First-principles data

KNb2O6Sr in P4/mmm, spin-orbit: if heavy; r2SCAN with the coupling to phonons; Sommerfeld coefficient γ (r2SCAN, SOC-corrected where applicable) 5.70 mJ/(mol K²)
chalcopyrite magnesium silicon diphosphide; r2SCAN+rVV10; lattice thermal conductivity along the a axis at 300 K from the Boltzmann transport equation with r2SCAN 25.84 W/mK; b-axis lattice thermal conductivity at 300 K from the Boltzmann transport equation with r2SCAN 25.84 W/mK; κL along c at 300 K (r2SCAN-BTE) 24.73 W/mK; κ-weighted median phonon MFP (r2SCAN, BTE, 300 K) 185.0 nm; Tr(κL)/3 of the isotopically pure material at 300 K (BTE, r2SCAN functional) 26.05 W/mK; 4-phonon to total scattering rate ratio for heat-carrying modes (phonon BTE, r2SCAN, 300 K) 7.1 %
Hf4NiIr in I422, (211) surface; r2SCAN meta-GGA; E_surf 2.0 J m⁻²
Bi2SbSe4 in C2/m; r2SCAN+rVV10; shear modulus μ 10 GPa; Young modulus 27 GPa
In2S5Te in P1; r2SCAN+rVV10; D_calc 3.89 g/cm³; E_compound − E_competing phases 114 meV atom⁻¹; atomisation energy per atom 3.27 eV atom⁻¹
InAlO3 in P63/mmc, (21-30) surface; r2SCAN meta-GGA; E_surf 1.4 J m⁻²
GaO6ScZn3 in R3m; r2SCAN meta-GGA; total magnetic moment per atom 0.0 μB/atom
Ir6UZr in P4/mmm; r2SCAN meta-GGA; B0 292 GPa
HfN3Sc2 in P-3m1; the Boltzmann equation for a metal (on r2SCAN's electron-phonon coupling, with PBEsol's spin-orbit correction); electronic mean free path ℓ at T = 300 K from r²SCAN, with any spin–orbit coupling correction included 11.7 nm; ρph(300 K) from r2SCAN with any SOC correction 13.24 μΩ-cm; r2SCAN square-wire resistivity ρ (w = 8 nm, T = 300 K, any SOC correction included) 28.8 μΩ-cm; Drude relaxation time at 300 K (r2SCAN, with any spin-orbit correction) 12.9 fs; maximum-to-minimum directional resistivity ratio from r2SCAN with any spin-orbit coupling correction 1.38; electrical resistivity due to phonon scattering at 300 K in the direction of highest conductivity (r²SCAN plus any spin-orbit coupling correction) 12.02 μΩ-cm
CaFe2O4-type BaGd2O4, (302) facet; r2SCAN meta-GGA; E_surf 1.0 J m⁻²
Y2CTe in P63/mmc; r2SCAN meta-GGA; κ-weighted median phonon MFP (r2SCAN, BTE, 300 K) 16.3 nm; 4-phonon to total scattering rate ratio for heat-carrying modes (phonon BTE, r2SCAN, 300 K) 6.8 %
HfO6V2 in Pbcn; HSE06 hybrid DFT; formation energy per atom -2.9 eV atom⁻¹
CsCl-type CaTl in Pm-3m, (221) facet; r2SCAN+rVV10; work function 3.2 eV
Al5CoMn in P4/mmm; r2SCAN meta-GGA; calculated band gap 0.0 eV
Ag5Pd3 in Cmmm; r2SCAN+rVV10; B0 140 GPa
C4O3Zr8 in C2/m; r2SCAN meta-GGA; electrical resistivity at 300 K 48 μΩ-cm
AgMgZr in P4/nmm; r2SCAN meta-GGA; mean atomic volume 20 Å³ per atom
Y2Zn3 in Cmcm; r2SCAN meta-GGA; shear modulus μ 39 GPa; Young modulus 97 GPa
Sn2Te3 in Pnma; HSE06+D3; calculated band gap 0.0 eV
As4CdGa4Se in R3m; HSE06 hybrid DFT; calculated smallest direct gap 1.06 eV; calculated E_gap with SO coupling 0.94 eV; D_calc 5.33 g/cm³; E_compound − E_competing phases 26 meV atom⁻¹
AgCdGaTe3 in Cm; HSE06 hybrid DFT; calculated smallest direct gap 0.71 eV
C2Ta2Zr in R-3m; r2SCAN meta-GGA; shear modulus μ 166 GPa; Young modulus 408 GPa
BFeSi in C2/m; r2SCAN meta-GGA; median-to-maximum ratio of the plasma frequencies along the three principal axes 0.48; integrated solar absorptance A_sol of an optically flat surface 52 %; visible light transmittance of a film 10 nm thick 19 %; localized surface plasmon resonance quality factor −ε1/ε2 at 633 nm 0.00; reflectance at 633 nm 50 %; difference in %R between polarizations (λ = 633 nm) 0 points
C4NbTi4 in I4/m; r2SCAN meta-GGA; r2SCAN square-wire resistivity ρ (w = 8 nm, T = 300 K, any SOC correction included) 42.6 μΩ-cm; Drude relaxation time at 300 K (r2SCAN, with any spin-orbit correction) 11.2 fs; phonon-limited resistivity at 77 K from the Ziman formula (r2SCAN, including any spin-orbit correction) 2.73 μΩ-cm; plasma frequency ωp (r²SCAN, with any spin-orbit correction) 3.69 eV; d ln ρe-ph/dT at T = 300 K (r2SCAN, SOC-corrected where applicable) 0.473 % per K; ρ_max/ρ_min over crystal directions 1.58